{"compound": "NEt3 adsorbed on α-cristobalite SiO2(101) with 2.4 OSiMe3 and 2.4 OH per nm²", "system": "undissociated, 0.61 molecules/nm²", "method": "RPBE-D3//r2SCAN+rVV10", "remark": "not checked against measurements; distant slab atoms move, so it may depend on the cell's size; one of several forms of this termination", "adsorption energy, negative when adsorption is favourable [eV]": -0.49}
{"compound": "bare Cu(111) versus amorphous SiO2 with 4.1 OH per nm²", "system": "initial uptake of (diisopropylamino)silane with no inhibitor, precursor at 10 Pa", "method": "transition-state theory on rev-vdW-DF2//r2SCAN+rVV10 (no better than guessing on published processes)", "remark": "this method missed its lab check on sticking probabilities; first steps on ideal surfaces, not a film's selectivity; one patch of a glass that a learned potential made; the reference surface relaxed to a lower form; the slab has a lower form; this approach missed its lab check on selectivity; uptake on Cu(111) may be too high", "decadic logarithm of the uptake rate ratio r(Cu(111))/r(SiO2) at 150 °C": 0.1, "decadic logarithm of the uptake rate ratio r(Cu(111))/r(SiO2) at 250 °C": 1.0, "decadic logarithm of the uptake rate ratio r(Cu(111))/r(SiO2) at 350 °C": 1.9}
{"compound": "the gas-phase dissociative electron attachment e⁻ + SiMe2Cl → SiMeCl⁻ + CH3", "method": "r2SCAN-D4//ωB97X-D3(BJ)", "remark": "not checked against measurements", "0 K thermochemical limit for the reaction [eV]": 1.49}
{"compound": "interstitial Ga in amorphous Si2N2O", "system": "net charge +2, Fermi energy at midgap, cell average over ground-state sites", "method": "r2SCAN+rVV10 on r2SCAN geometries", "remark": "not checked against measurements; a learned potential made the glass; the guest binds to a flaw of the glass in some cells; the glass settled further in some cells", "insertion energy relative to bulk Ga [eV]": 3.32, "E_sol (ref. free Ga atom) [eV]": 0.28}